Simulation summary

Sr2Ti3O8 in Cmm2 by r2SCANh → optical dielectric constant 4.93, lowest zone-centre optical mode frequency 74 1/cm, top of the phonon spectrum at Γ with the LO–TO correction applied 873 1/cm
Ca2V2O7 in P-1 by DFT (r2SCAN) → optical dielectric constant 3.78, lowest zone-centre optical mode frequency 63 1/cm, top of the phonon spectrum at Γ with the LO–TO correction applied 992 1/cm, mean wavenumber of the polar vibrational modes 161 1/cm
CuIn3Sb2Te2 in P-4m2 by HSEsol → optical dielectric constant 11.73, lowest zone-centre optical mode frequency 39 1/cm, top of the phonon spectrum at Γ with the LO–TO correction applied 199 1/cm
V3MoO6 in R3 by HSE06, on the structure from r2SCAN+U+rVV10 → optical dielectric constant 6.72